formula  symmetry  method  volume [Å³ per atom]
NaSmTiO4  P4/nmm  r2SCAN  12.7